Calculated properties

We ran RPBE-D3//r2SCAN+rVV10 on Hf(MeCp)2Me(OMe) adsorbed on amorphous HfO2 with 6.7 OH per nm² (not dissociated, surface concentration 0.42E14 cm-2) (remark: not checked against measurements; one small patch, and a learned potential made the glass) and found that its E$_{ads}$ (negative for stable adsorption) is -1.47 eV.